Computed values

At the r2SCAN on HSE06 geometries level, a defect pair of Cl on the O site and Sr on the Zr site in monoclinic O2Zr (space group P21/c) (charge -2, spin 1/2, on the O site with 3 Zr at a mean 2.09 Å, about C1 symmetry, nucleus: O with 4 Zr at 2.11 to 2.40 Å, 2.14 Å from the atom with the most spin) (remark: in a test radical the isotropic part was over 25% off the all-electron value) shows a ¹⁷O isotropic hyperfine coupling constant of -1.70 MHz and an A_dip(¹⁷O) (A∥ = A_iso + 2A_dip) of -5.46 MHz.

According to DD-PBE0 on HSE06 geometries, W on the Hf site in o-HfO2 (space group Pca21) (charge 0, spin 1, about C1 symmetry, nucleus: O with 1 W at 2.04 Å and 2 Hf at 2.13 to 2.14 Å, 2.04 Å from the atom with the most spin) (remark: the electron may be partly the host's own) has a ¹⁷O isotropic hyperfine coupling constant of 1.89 MHz, an A_dip(¹⁷O) (A∥ = A_iso + 2A_dip) of 2.44 MHz, a ¹⁷O quadrupole coupling constant of 2.92 MHz and a net unpaired spin inside the atomic Voronoi polyhedron of 0.078 electrons.

At the HSE06 level, Ga on Al's site next to La on Al's site in α-Al2O3 (space group R-3c) (charge +2, spin 1, about C1 symmetry, nucleus: O with 4 Al at 1.85 to 2.00 Å, 2.51 Å from the atom with the most spin) shows a ¹⁷O isotropic hyperfine coupling constant of -3.91 MHz, an A_dip(¹⁷O) (A∥ = A_iso + 2A_dip) of -4.76 MHz, a ¹⁷O quadrupole coupling constant of 1.83 MHz, a nuclear quadrupole coupling asymmetry η of 0.70, a net unpaired spin inside the atomic Voronoi polyhedron of 0.052 electrons and a s-projected spin magnetization within the atom's PAW sphere of 0.001 electrons.

At the r2SCAN on HSE06 geometries level, Be on the Ga site in beta-Ga2O3 (space group C2/m) (charge 0, spin 1/2, on the Ga site with 4 O at a mean 1.84 Å, about Cs symmetry, nucleus: O with 1 Be at 1.60 Å and 2 Ga at 1.83 to 1.94 Å, 2.69 Å from the atom with the most spin, mean of 2 alike) (remark: in a test radical the isotropic part was over 25% off the all-electron value) shows a ¹⁷O isotropic hyperfine coupling constant of -5.23 MHz and an A_dip(¹⁷O) (A∥ = A_iso + 2A_dip) of -6.84 MHz.

According to PBEsol on HSE06 geometries, a defect pair of Al on the Ti site and H in an interstitial position in rutile (O2Ti) (charge -1, spin 1/2, about C1 symmetry, nucleus: O with 3 Ti at 1.87 to 2.03 Å, 2.03 Å from the atom with the most spin, the lower in isotropic coupling's size of 2 such) has a ¹⁷O isotropic hyperfine coupling constant of 3.72 MHz, an A_dip(¹⁷O) (A∥ = A_iso + 2A_dip) of -1.75 MHz and a net unpaired spin inside the atomic Voronoi polyhedron of 0.010 electrons.

According to r2SCAN on HSE06 geometries, a defect pair of S on the O site and Sn on the Si site in alpha-quartz O2Si (space group P3221) (charge +1, spin 1/2, about C1 symmetry, nucleus: O with 2 Si at 1.58 to 1.63 Å, 3.01 Å from the atom with the most spin) (remark: in a test radical the isotropic part was over 25% off the all-electron value) has a ¹⁷O isotropic hyperfine coupling constant of -3.71 MHz and an A_dip(¹⁷O) (A∥ = A_iso + 2A_dip) of -6.29 MHz.

At the DD-PBE0 on HSE06 geometries level, B on Mg's site next to N on O's site in MgO (space group Fm-3m) (charge +1, spin 1/2, about Cs symmetry, nucleus: O with 5 Mg at 1.99 to 2.06 Å, 2.9 Å from the atom with the most spin, mean of 2 alike) (remark: this charge is never the stable one) shows a ¹⁷O isotropic hyperfine coupling constant of -2.66 MHz, an A_dip(¹⁷O) (A∥ = A_iso + 2A_dip) of -2.93 MHz, a ¹⁷O quadrupole coupling constant of 1.08 MHz and a net unpaired spin inside the atomic Voronoi polyhedron of 0.014 electrons.

According to DD-PBE0 on HSE06 geometries, a defect pair of Al on the Sn site and Nb on the Sn site in tetragonal rutile O2Sn (charge +1, spin 1/2, about Cs symmetry, nucleus: O with 1 Al at 1.93 Å and 2 Sn at 2.10 Å, 2.69 Å from the atom with the most spin, mean of 2 alike) has a ¹⁷O isotropic hyperfine coupling constant of -7.02 MHz, an A_dip(¹⁷O) (A∥ = A_iso + 2A_dip) of -7.90 MHz, a ¹⁷O quadrupole coupling constant of 5.96 MHz and a net unpaired spin inside the atomic Voronoi polyhedron of 0.044 electrons.

According to r2SCAN on HSE06 geometries, a defect pair of Ge on the Y site and Ge on the Y site in bixbyite O3Y2 (charge +1, spin 1/2, on the Y site with 6 O at a mean 2.28 Å and the Y site with 6 O at a mean 2.28 Å, about C1 symmetry, nucleus: O with 1 Ge at 1.85 Å and 3 Y at 2.36 to 2.47 Å, 1.85 Å from the atom with the most spin) (remark: this charge is never the stable one; in a test radical the isotropic part was over 25% off the all-electron value) has a ¹⁷O isotropic hyperfine coupling constant of -32.9 MHz and an A_dip(¹⁷O) (A∥ = A_iso + 2A_dip) of -9.77 MHz.

At the HSE06 level, Hf on the Ge site in alpha-quartz GeO2 (space group P3121) (charge +1, spin 1/2, about C1 symmetry, nucleus: O with 1 Ge at 1.85 Å and 1 Hf at 2.11 Å, with the most spin) shows a ¹⁷O isotropic hyperfine coupling constant of -47.9 MHz, an A_dip(¹⁷O) (A∥ = A_iso + 2A_dip) of -128 MHz, a ¹⁷O quadrupole coupling constant of -13.7 MHz, a nuclear quadrupole coupling asymmetry η of 0.59, a net unpaired spin inside the atomic Voronoi polyhedron of 0.866 electrons and a s-projected spin magnetization within the atom's PAW sphere of 0.012 electrons.

At the PBEsol on HSE06 geometries level, a defect pair of C on the O site and Ta on the Hf site in HfO4Zr (space group Pc) (polar orthorhombic phase, Hf and Zr in alternate (001) planes, charge 0, spin 1/2, on the O site with 2 Hf and 1 Zr at a mean 2.11 Å, about C1 symmetry, nucleus: O with 1 Hf at 2.05 Å, 1 Ta at 2.11 Å and 1 Zr at 2.19 Å, 2.69 Å from the atom with the most spin) (remark: this charge is never the stable one) shows a ¹⁷O isotropic hyperfine coupling constant of -7.67 MHz, an A_dip(¹⁷O) (A∥ = A_iso + 2A_dip) of -7.70 MHz, a ¹⁷O quadrupole coupling constant of 1.70 MHz and a net unpaired spin inside the atomic Voronoi polyhedron of 0.049 electrons.